Calculated properties

At the PET-MAD-S 1.6 (machine-learned potential) level, AlPbP (space group P3m1) shows a C44 of 4.87 GPa and a polycrystalline Poisson's ratio ν (Hill average) of 0.373. According to PET-OMat-S (machine-learned potential), NiGeO3 (space group R3c) (remark: not the ground state) has a C44 of 95.66 GPa, a polycrystalline Poisson's ratio ν (Hill average) of 0.270, a longitudinal wave speed c_L in a polycrystal of 7.294 km/s, an isotropic aggregate V_S of 4.098 km/s and an elastic Debye temperature θ_D of 634.4 K.